{"formula": "reaction Rh(acac)(cod)* → Rh(CH3C(O)CHC(CH2)O)(cod)* + H* on Rh(111) precovered with 5.7 CO per nm²", "case": "1.57 nm² cell, acac: acetylacetonate, cod: 1,5-cyclooctadiene", "xc": "rev-vdW-DF2", "C–H distance in the transition state, breaking bond [angstrom]": 1.44, "magnitude of the imaginary frequency at the transition state in the rigid-slab approximation [cm-1]": 765, "net Bader charge of the adsorbate at the transition state [e]": 0.22, "ZPE correction to Ea,fwd [eV]": -0.15}